Computed values

A nanosheet of Ca$_2$MnBr$_6$ was studied in LDA, where its largest atomic spin magnetic moment equals 4.288 Bohr magnetons.

Within HSE06, Re substituting for Zn in ilmenite-type ZnSnO3 in R-3 (1 in 8) is found to have a substitution energy of 3.49 eV.